{"formula": "Mo2CoNi2Si4", "sg": "P-3m1, #164", "xc": "SG4", "density of states within about 0.2 eV of the Fermi energy [states/eV per atom]": 0.940}
{"formula": "CaPd2SiP(1 0 0)", "sg": "I4mm, #107", "case": "8.2 Å thick film", "xc": "PET-OMAD-S (machine-learned potential)", "γ_surf [J m⁻²]": 1.15}
{"formula": "Zr2Pt3Se10", "sg": "P-3m1, #164", "case": "neutral selenium-on-platinum antisite (site 2 of 2), 45 atoms/cell", "xc": "r2SCAN+D3(BJ)", "density of states within about 0.4 eV of the Fermi energy [states/eV per atom]": 0.155}
{"formula": "Sc2InN3", "sg": "Pmmm, #47", "case": "neutral nitrogen self-interstitial, pure-element reservoirs, 24-atom supercell", "xc": "SOGGA11", "E_f [eV]": 4.21}
{"formula": "InAlO3", "sg": "R3, #146", "case": "silicon-on-aluminum substitution (site 2 of 2), 1 of 8 replaced", "xc": "DFT (r2SCAN)", "ΔE_sub [eV]": 2.62}
{"formula": "GaAlBAs3(0 1 0)", "sg": "Cm, #8", "case": "3.8 Å thick film", "xc": "hybrid DFT (HSE06)", "γ_surf [J m⁻²]": 0.57}
{"formula": "InGa4As3Sb2", "sg": "R3m, #160", "xc": "DFT (r2SCAN)", "cell parameter a [angstrom]": 4.206, "length of lattice vector c [angstrom]": 51.56, "calculated density [g/cm^3]": 5.434, "mean distance to the closest neighbouring atom [angstrom]": 2.532, "shortest interatomic contact [angstrom]": 2.452}
{"formula": "NaAgCl6", "sg": "P-1, #2", "case": "bromine-on-chlorine substitution (3-fold site), 1 of 24 replaced", "xc": "PET-OMat-S+D3(BJ) (machine-learned potential)", "ΔE_sub [eV]": 0.29}
{"formula": "LaPd2Sn2(0 1 0)", "sg": "C2/m, #12", "case": "13.6 Å thick film", "xc": "DFT-PBEsol", "density of states within about 0.2 eV of the Fermi energy [states/eV per atom]": 0.564}
{"formula": "Mg2ZnCdS4", "sg": "Cm, #8", "xc": "DFT-PBEsol", "atomic volume [Å3/atom]": 22.2}
{"formula": "GeBi2Se4", "sg": "R-3m, #166", "case": "neutral selenium-on-bismuth antisite, biaxial ε∥ = +0.8%, (0001) plane in the ordered lattice's basis, cell size 28 atoms, μi at pure-element values", "xc": "MACE-MPA-0 (machine-learned potential)", "remark": "doubtful: it relaxed to a cell whose proportions differ from the given one's by over 8%", "E_f [eV]": -0.90}
{"formula": "Ca5In", "sg": "P4/mmm, #123", "case": "neutral indium self-interstitial, 24-atom supercell, Ca-rich conditions", "xc": "OFR2", "remark": "doubtful: it includes the strain energy of another functional's geometry", "E_f [eV]": 0.95}
{"formula": "Sn7Ge9", "sg": "P1, #1", "case": "neutral tin vacancy (site 6 of 7), 32-atom supercell, Sn-rich conditions", "xc": "optPBE-vdW", "remark": "doubtful: it includes the strain energy of another functional's geometry", "E_f [eV]": 0.66}
{"formula": "Nb2Ni3Al", "sg": "P63/mmc", "xc": "BEEF-vdW", "atomic volume [Å3/atom]": 13.7}
{"formula": "GeSi5C5Sn", "sg": "Pm", "case": "Sb substituting for Sn, 1 in 4", "xc": "r2SCAN+SOC", "density of states within about 0.4 eV of the Fermi energy [states/eV per atom]": 0.092}
{"formula": "Ta3Ge2(1 0 0)", "sg": "P4/mbm, #127", "case": "13.6 Å thick film", "xc": "DFT (r2SCAN)", "γ_surf [J m⁻²]": 2.13}
{"formula": "Hf3Zr3Zn2O2", "sg": "Cm, #8", "xc": "DFT-PBEsol", "longitudinal wave velocity of the polycrystalline aggregate [km s⁻¹]": 5.109, "polycrystalline transverse sound velocity [km s⁻¹]": 2.859, "elastic-constant Debye temperature TD [K]": 374.6}
{"formula": "calcium metagermanate perovskite", "sg": "Pnma, #62", "case": "lead-on-germanium substitution, 1 of 8 replaced", "xc": "hybrid DFT (HSE06)", "computed maximum bandgap in the neighbourhood of the Fermi energy [eV]": 3.442, "computed electronic gap between occupied and empty levels [eV]": 3.442}
{"formula": "perovskite YRuO3", "xc": "DFT (r2SCAN)", "formation energy per atom [eV per atom]": -2.45}
{"formula": "InSbSe3", "sg": "Cmc21, #36", "case": "2D form, thickness of 2 layers", "xc": "TM", "ionization energy [eV]": 5.15}
{"formula": "ZrAg2In(1 1 0)", "sg": "Fm-3m, #225", "case": "9.5 Å thick film", "xc": "HISS", "density of states within about 0.2 eV of the Fermi energy [states/eV per atom]": 0.502}
{"formula": "Sn3Ge2Se10", "sg": "C2/m, #12", "xc": "DFT (r2SCAN)", "remark": "doubtful: it includes the strain energy of another functional's geometry", "formation energy per atom [eV per atom]": -0.30}
{"formula": "NbV5W4", "sg": "P4/mmm, #123", "xc": "DFT-PBEsol", "density of states within about 0.2 eV of the Fermi energy [states/eV per atom]": 0.977, "G_VRH [GPa]": 58.66, "VRH-averaged elastic modulus E [GPa]": 162.9, "single-crystal elastic constant C11 [GPa]": 373.8, "single-crystal elastic constant C12 [GPa]": 182.7, "single-crystal elastic constant C13 [GPa]": 179.4}
{"formula": "CoNi2", "case": "(001)-oriented film, with a thickness of about 10 Å", "xc": "DFT-PBEsol", "computed VBM–CBM gap [eV]": 0.00}
{"formula": "InGaAlN2P", "sg": "C2, #5", "xc": "DFT (r2SCAN)", "density of states within about 0.4 eV of the Fermi energy [states/eV per atom]": 0.053, "ΔE_mix vs. Imm2 Ga2AlN2P and Imm2 In2AlN2P [meV/atom]": 5.032}
{"formula": "Pt5Se7Te3", "sg": "Cm, #8", "case": "2D form, 1 layer thick", "xc": "rVV10", "remark": "doubtful", "ionization energy [eV]": 5.58}
{"formula": "LaScZn2", "sg": "P4/mmm", "case": "(110) surface, 4.9 Å film", "xc": "DFT-PBEsol", "density of states within about 0.2 eV of the Fermi energy [states/eV per atom]": 1.427}
{"formula": "Ta2Mn3Ge", "sg": "R-3m, #166", "case": "molybdenum-on-tantalum substitution, 1 of 8 replaced", "xc": "PET-OMat-S (machine-learned potential)", "ΔE_sub [eV]": 0.44}
{"formula": "Ta4CuGa", "sg": "P4/mcc, #124", "case": "neutral interstitial oxygen, pure-element reservoirs, 24-atom supercell", "xc": "DFT (r2SCAN)", "E_f [eV]": -2.90}
{"formula": "TaGaOCl4", "sg": "C2, #5", "case": "2D form, thickness of 3 layers", "xc": "TM", "ionization energy [eV]": 6.91}
{"formula": "CuSn2GaO4", "sg": "C2/m", "case": "neutral Cu vacancy, 32-atom cell, from the pure elements", "xc": "r2SCAN+D3(BJ)-ATM", "E_f [eV]": 0.97}
{"formula": "ZnBi2O4(0 1 0)", "sg": "C2/m, #12", "case": "3.4 Å thick film", "xc": "DFT-PBEsol", "ionization energy [eV]": 5.59}